DFT results

At the DFT-HSE06 level, an O_C center (next to 3 Nb and 3 Ti) in TiNb3C2N2 (R3m, #160) (1 in every 8 substituted) shows a density of states within about 0.4 eV of the Fermi level of 0.245 states/eV per atom.
According to DFT-PBEsol, a Ba_La center in LaAuBi2 (P4/nmm, #129) (1 in every 8 substituted) has a density of states within about 0.4 eV of the Fermi level of 0.462 states/eV per atom.
According to DFT-HSE06, a V_Ag[0] center (site 1 of 2) in NaAg2SbBr6 (R3, #146) (30 atoms per supercell) has a theoretical widest gap near the Fermi level of 2.964 eV and a theoretical gap between filled and empty levels of 0.000 eV.
At the DFT-PBEsol level, the (0 1 0) surface plane of ScCoP (Pnma, #62) (film thickness 9.3 Å) shows a density of states within about 0.2 eV of the Fermi level of 0.758 states/eV per atom.
According to DFT (LDA), a neutral Mo-on-Ta antisite in Ta2NbMo3 (P4/mmm) (24-atom cell, from the pure elements) (remark: doubtful: it includes the strain energy of another functional's geometry) has a formation energy of 0.3 eV.
At the DFT-HSE06 level, the (0 0 1) surface plane of WInO4 (P21/c, #14) (film thickness 8.0 Å) shows a density of states within about 0.2 eV of the Fermi level of 0.196 states/eV per atom.
At the optB88-vdW level, the (100) surface of SrAg3Ga (I4mm) (9.4 Å film) (remark: doubtful) shows a density of states within about 0.2 eV of the Fermi level of 0.396 states/eV per atom.
According to DFT-HSE06, Ga3AlN3As (Pm, #6) (remark: doubtful: it includes the strain energy of another functional's geometry) has a formation energy of -0.4 eV/atom.
At the DFT-HSE06 level, Nb3MoCo4Si4 (Pm) shows a density of states within about 0.4 eV of the Fermi level of 0.307 states/eV per atom and an energy of mixing from NbCoSi and MoCoSi in the Pnma structure of -3.540 meV/atom.
According to DFT-PBEsol, Sc2Rh5B2Ge (P4/mbm, #127) has a density of states within about 0.4 eV of the Fermi level of 0.268 states/eV per atom.
At the HISS level, an Ag_Sn[0] center in AgSnBi (R-3m, #166) (24 atoms per supercell) shows a density of states within about 0.4 eV of the Fermi level of 0.193 states/eV per atom.
Measurements on Sn (I41/amd) find a mean surface energy of 0.68 J/m² (polycrystal). At the DFT-HSE06 level, the (11-20) surface plane of hcp Sn (film thickness 6.7 Å) (remark: doubtful: it includes the strain energy of another functional's geometry) shows a surface energy of 0.2 J/m2.